{"formula": "hexagonal La2O3", "sg": "P-3m1", "case": "Hf on La's site next to a vacancy of La, charge -2, on the O site with 4 La at 2.37 to 2.45 Å", "xc": "r²SCAN", "net Bader charge of one lanthanum atom located 3.1 Å from the centre of the defect [e]": 2.08, "⟨q_Bader⟩ over 2 O atoms at 3.5 Å from the defect centre [e]": -1.40, "net Bader charge of one lanthanum atom located 3.6 Å from the centre of the defect [e]": 2.07, "net Bader charge of one oxygen atom located 3.8 Å from the centre of the defect [e]": -1.41, "net Bader charge of one oxygen atom located 3.9 Å from the centre of the defect [e]": -1.34, "net Bader charge of one oxygen atom located 4.0 Å from the centre of the defect [e]": -1.43}
{"formula": "tungsten monocarbide", "sg": "#187", "case": "lanthanum diffusion by exchange with a vacancy, on W's site, paired with a vacancy of W", "xc": "r²SCAN", "Bader charge on La in the most stable configuration [e]": 1.34, "magnetic moment of La in the lowest-energy state [Bohr magnetons]": 0, "ground-state relaxation volume [Å^3]": 9.0, "closest La-C contact in the lowest-energy structure [Å]": 2.30}
{"formula": "borosilicate glass with 4 B per 15 Si and one extra La atom", "case": "charge +1, mean over cells' lowest sites", "xc": "r²SCAN", "remark": "the glass is a bond-switching model", "net Bader charge of La [e]": 2.24, "spin moment of the whole cell (N↑ − N↓) [Bohr magnetons]": 0.0}
{"formula": "additional lanthanum atom in the amorphous GeO2 matrix", "case": "charge +2, mean over cells' lowest sites", "xc": "r²SCAN", "remark": "a learned potential made the glass; an electronic state is unsure", "net Bader charge of La [e]": 2.29, "spin moment of the whole cell (N↑ − N↓) [Bohr magnetons]": 1}
{"formula": "a-SiO2 (low density) containing one interstitial La atom", "case": "charge +1, mean over cells", "xc": "r²SCAN", "remark": "the glass is a bond-switching model", "Bader charge of La at the start of migration [e]": 2.25, "initial-state total magnetic moment for migration [Bohr magnetons]": 0.0, "minimum La–neighbour separation at the beginning of the migration path [Å]": 2.11, "strain energy of the glass in the initial state of migration [eV]": 8.33}